DFT results

## dissociation of adsorbed SiCl₃N(CH₃)₂ into adsorbed N(CH₃)₂ and SiCl₃ on the Si-terminated C54 TiSi₂(111) surface
rev-vdW-DF2 results
remark: not checked against measurements
reaction energy (each species adsorbed separately): -0.54 eV

## h-BN (space group P63/mmc), vacancy of N next to interstitial H, at the measured lattice, charge +1, spin 1/2, about Cs symmetry, nucleus: B with 3 N at 1.42 to 1.45 Å, 2.5 Å from the atom with the most spin
DD-PBE0 on HSE06 geometries results
remark: this charge is never the stable one
isotropic ¹¹B hyperfine coupling a: 24.2 MHz
axial ¹¹B hyperfine coupling b (A∥ = a + 2b): 1.59 MHz
quadrupole coupling eQVzz/h of ¹¹B: 3.75 MHz
net spin on the atom (in its Voronoi cell): 0.007 electrons

## Rh(C₂H₄)F₅* dissociation into RhF₅* and C₂H₄* on the Al/Rh-terminated RhAl(110) surface
rev-vdW-DF2 results
remark: this method puts whole depositions too far uphill
reaction energy (each species adsorbed separately): -1.16 eV

## H₂ adsorbed on Ir(111) already carrying 16.5 Si adatoms per square nanometre, 1.03 nm² cell
RPBE//rev-vdW-DF2 results
remark: the same calculation in rev-vdW-DF2 missed its lab check on clean surfaces; the surface itself rearranges; the layer has a lower arrangement that the search missed; the layer is metastable
adsorption energy (negative if bound): -0.06 eV
change in adsorption energy from the clean surface (positive if weaker): -0.08 eV

## interstitial H₂ molecule in amorphous In-Ga-Zn oxide (In:Ga:Zn = 3:1:2), mean over sites beside voids
HISS + transition-state theory with r2SCAN prefactors results
remark: a learned potential made the glass; not checked against measurements
log10 of the lowest-barrier hop's rate per second (charge 0, H2 moves to another place, at 100 °C): -1.0
log10 of the lowest-barrier hop's rate per second (charge 0, H2 moves to another place, at 250 °C): 2.8
log10 of the lowest-barrier hop's rate per second (charge 0, H2 moves to another place, at 400 °C): 4.8

## CH₃C(CH₃)NH/Al₃Ta(110) (Al-terminated)
detailed balance with unit sticking on r2SCAN+rVV10//rev-vdW-DF2 results
remark: the same calculation in rev-vdW-DF2 missed its lab check on binding energies
log10 of the desorption rate constant in s⁻¹ (200 °C): 3.2
log10 of the desorption rate constant in s⁻¹ (300 °C): 5.5
log10 of the desorption rate constant in s⁻¹ (400 °C): 7.1

## a-InGaZnO (In:Ga:Zn = 2:1:1), O atom (bonded to 2 Ga and 1 Zn; to 1 In, 2 Ga and 1 Zn without the defect; 2.69 Å from the defect) at an O vacancy (charge +2; the missing O was bonded to 2 Ga and 1 Zn; nearest metals Zn at 2.0 Å, Ga at 2.2 Å, Ga at 2.3 Å, Ga at 2.5 Å and Ga at 3.3 Å)
r2SCAN results
remark: not checked against measurements; a learned potential made the glass; without the cell's charged background, about 0.2 eV higher per unit of positive charge; with the core hole its sign may differ
initial-state O 1s binding-energy shift (relative to its element's mean in the defect-free film): 1.00 eV
initial-state O 1s binding-energy shift (relative to the same atom without the defect): 0.39 eV

## reaction Cu(hfac)2* → Cu(hfac)* + hfac* on Al-terminated θ-CuAl2(001) precovered with 3.8 CH3 per nm², 1.83 nm² cell, hfac: hexafluoroacetylacetonate
RPBE//rev-vdW-DF2 results
remark: the saddle has no imaginary mode on a rigid slab; the surface itself rearranges; the search may have missed a lower arrangement of the layer
energy of the transition state relative to the gas-phase reactant: -1.46 eV

## Si dangling bond (backed by three N) near the interface of SiO2 on Si3N4 (model 2), 5.4 Å into the amorphous Si3N4 from interface 1
TASK results
remark: one site in one model; a metastable level in HSE06; the same calculation in HSE06 missed its lab check
transition level above valence band of amorphous Si3N4 (+1/0): 1.38 eV

## isolated neutral Mg–Se atom pair, lowest electronic state found, relative to the separate atoms
scalar-relativistic PBE0 results
remark: not checked against measurements
interaction energy (0.5 Å apart): 830.2 eV
interaction energy (0.6 Å apart): 485.1 eV
interaction energy (0.7 Å apart): 282.5 eV
interaction energy (0.8 Å apart): 168.3 eV
interaction energy (0.9 Å apart): 104.7 eV
interaction energy (1 Å apart): 67.94 eV

## F at the (10-12)[1-210] symmetric tilt grain boundary of hcp Ru, one solute atom per 0.69 nm²
RPBE results
remark: only its sign in r2SCAN was checked against measurements
Rice-Wang change in the work of separation per solute atom (negative if embrittling) (solute at its most stable site on either fracture surface): -4.43 eV

## hydrogen interstitial (H_i) in a-InGaZnO₄ quenched at a rate of 270 K/ps, 168-atom sample no. 5
HISS results
remark: a learned potential made the glass; the activation energy is too high, to judge by measurements; the highest saddle's energy is only estimated
long-range migration barrier from the deepest site (charge +1): 1.23 eV

## Ca-doped polar orthorhombic ZrO₂ (Pca2₁) with Ca on 3.12% of cation sites and charge-compensating vacancies on 1.56% of O sites, (001) film at -2% biaxial strain, one quasi-random Zr31CaO63 cell
r2SCAN results
remark: not checked against measurements
mean static permittivity (at fixed strain): 24.1
static permittivity normal to the film (at fixed strain): 27.5
mean optical permittivity: 4.97
static permittivity along the long axis a (at fixed strain): 20.4
static permittivity along b (at fixed strain): 24.4
static permittivity along the polar axis c (at fixed strain): 27.5

## β-Si₃N₄, antisite silicon on the nitrogen sublattice, on the N site with 3 Si neighbours at a mean 1.73 Å, net spin 0 μB at charge +1 and 1 μB at charge 0
HSE06 results
remark: one charge is never the lowest (negative U); such values missed their lab check
relaxation energy (charge +1, from the geometry of charge 0): 1.33 eV
Huang Rhys factor (charge +1, from the geometry of charge 0): 22
effective phonon energy (charge +1, along the +1/0 configuration coordinate): 55 meV
relaxation energy (charge 0, from the geometry of charge +1): 1.33 eV
Huang Rhys factor (charge 0, from the geometry of charge +1): 41
effective phonon energy (charge 0, along the +1/0 configuration coordinate): 29 meV

## α-Al2O3 (space group R-3c), C on Al's site next to a vacancy of Al, charge +1, spin 3/2, about C1 symmetry, nucleus: O with 3 Al at 1.87 to 1.98 Å, with the most spin
r2SCAN on HSE06 geometries results
remark: a state with opposed spins is lower; the ground state is unsure; in a test radical the isotropic part was over 25% off the all-electron value
isotropic ¹⁷O hyperfine coupling a: -30.6 MHz
axial ¹⁷O hyperfine coupling b (A∥ = a + 2b): -36.5 MHz

## TiCl4 adsorbed on bare TiN(100), coverage 0.86 per nm², intact
vdW-DF2 results
shortest bond from adsorbate Ti to surface N: 1.98 Å

## hydroxylated α-quartz SiO₂(0001) with 9.7 geminal silanols per nm², etch step (*O)2Si(OH)2 + HBr(g) → (*O)2SiBr(OH) + H2O(g) (HBr replacing OH), 1.44 nm² cell
ωB97M-V//r2SCAN+rVV10 results
remark: not checked against measurements
adsorption energy before reaction (negative if bound): -0.26 eV
reaction energy (from the separated reactants to the separated products): 0.56 eV
reaction energy (from the separated reactants to the adsorbed products, before desorption): 0.31 eV
desorption energy of the gaseous product: 0.24 eV

## CH₃N(CH₂)CH₃(a) → CH₃N(CH₂)CH₂(a) + H(a) on the Pt(111) facet
harmonic transition-state theory on r2SCAN+rVV10//rev-vdW-DF2 results
remark: the same calculation in rev-vdW-DF2 missed its lab check on barriers
log10 of the forward rate constant in s⁻¹ (200 °C): 7.7
log10 of the forward rate constant in s⁻¹ (300 °C): 8.9
log10 of the forward rate constant in s⁻¹ (400 °C): 9.8
log10 of the backward rate constant in s⁻¹ (300 °C, per site at unit coverages): 5.6

## reaction Mo(C₂H₄)(CO)₅⁺(g) → Mo(C₂H₄)(CO)₄⁺(g) + CO(g)
ωB97M-V//ωB97X-D3(BJ) results
remark: not checked against measurements; far from the other functionals
dissociation energy at 0 K: 1.36 eV

## metathesis reaction SiHCl₃ + TiCl₄ → SiCl₄ + TiHCl₃ in the gas phase
ωB97X-D3(BJ) results
Si-Cl distance (new bond in the first product): 2.02 Å
Si-Cl Mayer bond order (new bond in the first product): 1.25
Hirshfeld charge on the Si in the first product: 0.34 e
Ti-H distance (new bond in the second product): 1.65 Å
Ti-H Mayer bond order (new bond in the second product): 0.97
Hirshfeld charge on the Ti in the second product: 0.44 e

## Si(100)(2×1)-H, one H atop each dimer atom, etch step (*Si)2SiF2 + H2O2(g) → (*Si)SiF2(OH) + *Si(OH) (H2O2 breaking the Si-Si back bond; once the site has reacted with 1 HF), 1.18 nm² cell
ωB97M-V//r2SCAN+rVV10 results
remark: not checked against measurements
reaction energy (from the separated reactants to the product): -5.03 eV
reaction energy (from the separated reactants to the product, at the best site found): -5.26 eV

## rhombohedral LaAlO3 (space group R-3c), F on O's site next to interstitial H, in its lowest form at each charge
r2SCAN results
remark: rough, as the host's stress is far from linear; the pair may not be bound; not checked against measurements
relaxation volume (charge +2, Fermi level at the valence band top): 5.2 Å³
relaxation volume (charge +2, Fermi level at the conduction band bottom): 3.3 Å³
slope of the formation energy with tensile biaxial strain in the (001) plane (charge +2, Fermi level at the valence band top): -105 meV/%
slope of the formation energy with tensile strain under uniaxial stress along [100] (charge +2, Fermi level at the valence band top, minimum over orientations): -66 meV/%
slope of the formation energy with tensile strain under uniaxial stress along [100] (charge +2, Fermi level at the valence band top, maximum over orientations): 45 meV/%

## Cl/Cu(111) with 18.2 Cl atoms nm⁻² adsorbed on the originally clean surface, reaction HCl(g) → Cl(surface) + 1/2 H2(g), 0.66 nm² cell
r2SCAN+rVV10 results
remark: this method missed its lab check; a rebuilt layer, which a real surface needn't reach; r2SCAN+rVV10's magnetism here may be an artefact
mean reaction energy (from zero up to this coverage): -0.57 eV

## NH₂ adlayer on Si-terminated CoSi₂(111), 1.12 nm² cell
RPBE//rev-vdW-DF2 results
remark: not checked against measurements; the surface itself rearranges; may be far too high, as forms that rebuild the surface were set aside
mean formation energy per adsorbate (17.0 per nm², against NH3(g) and H2(g)): 0.66 eV

## free-standing (001) slab of monoclinic (P21/c) HfO₂ with 8 cation layers, with 2 × (O replaced by 2 F) on each face per 26 Å² cell
r2SCAN+rVV10 results
remark: not checked against measurements
effective coordination number in cation layer 1 (counted from the surface, mean of both faces): 6.5
effective coordination number in cation layer 2 (counted from the surface, mean of both faces): 6.8
effective coordination number in cation layer 3 (counted from the surface, mean of both faces): 6.8
effective coordination number in cation layer 4 (counted from the surface, mean of both faces): 6.8

## In-site Al with added H close to the a-HfO₂/a-In₂O₃ interface, 6.7 Å into the amorphous In2O3 from interface 1
HSE06 results
remark: one site in one model; not checked against measurements
passivation reaction energy (negative if exothermic) exchanging atoms with H2 molecules (Fermi level at mid-gap of amorphous In2O3): -2.23 eV

## C at the Cu/TiN coincidence phase boundary with (111) planes facing each other and Ti-terminated TiN, one solute atom per 0.66 nm², matched at 4:3 surface cells, rotated by 30°, TiN strained by -2.4% and -2.4%
RPBE results
remark: the same calculation in r2SCAN missed its lab check; an idealized interface, with no sites tried inside the TiN; the conductor would break within itself first
Rice-Wang change in the work of separation per solute atom (negative if embrittling) (solute on the TiN fracture surface): -0.24 eV

## a parallel bilayer of MoS2 midway between AbA BcB and AbA CaC stacking, sites lettered from the bottom, anions in capitals, in an applied vertical field D/ε0, positive upward, atoms held fixed
rev-vdW-DF2 results
remark: not checked against measurements
energy relative to AbA BcB stacking at -2 V/nm: 16.79 meV per unit cell
energy relative to AbA BcB stacking at -1 V/nm: 16.50 meV per unit cell
energy relative to AbA BcB stacking at -0.4 V/nm: 16.33 meV per unit cell
energy relative to AbA BcB stacking at 0 V/nm: 16.21 meV per unit cell
energy relative to AbA BcB stacking at 0.4 V/nm: 16.09 meV per unit cell
energy relative to AbA BcB stacking at 1 V/nm: 15.90 meV per unit cell

## 1.5×10²¹ cm⁻³ Al-doped Si₃Ge (P-4m2 host, Ge-site dopant fraction 12.5%), ordered alloy, periodic array of neutral dopants, at the undoped r2SCAN lattice, no spin-orbit coupling
HSE06 on r2SCAN geometries results
remark: this method missed its lab check
calculated change in the band gap (undoped host with as many holes in jellium): -0.002 eV
optical effective mass (undoped host with as many holes in jellium): 0.374 m_e
unscreened plasma energy (undoped host with as many holes in jellium): 2.36 eV

## a free-standing (101) film of 3 cation layers cut from tetragonal (P42/nmc) ZrO2, indexed on a 3.6 × 3.6 × 5.2 Å cell, with 4 × (O replaced by 2 F) on each face per 45 Å² cell
r2SCAN on r2SCAN+rVV10 geometries results
remark: not checked against measurements
energy of the crystal that it was cut from relative to the bulk monoclinic (P21/c) phase: 79.8 meV per cation

## tellurantimony (Sb₂Te₃), hydrogen interstitial, with the pure elements as reservoirs
rev-vdW-DF2 with HSE06 band edges results
remark: an unsure finite-size correction; a lower state may be missing; not checked against measurements
formation energy with Fermi level in mid gap: 0.91 eV
most stable charge with Fermi level in mid gap: -1 e

## trigonal Te, titanium interstitial, in the growth that favours it most, with chemical potentials relative to the elements of -2.5 eV for Ti
r2SCAN+rVV10 with HSE06 band edges results
remark: an unsure finite-size correction; a lower state may be missing; not checked against measurements
formation energy with Fermi level at valence band top (charge +3): 1.56 eV
formation energy with Fermi level at valence band top (charge +2): 1.61 eV
formation energy with Fermi level at valence band top (charge +1): 1.89 eV
formation energy with Fermi level in mid gap: 2.20 eV